Computed values

Within vdW-DF-C09, VNb₂TaO₁₀ (Pm) is found to have a heat of formation of -2.8 eV/atom.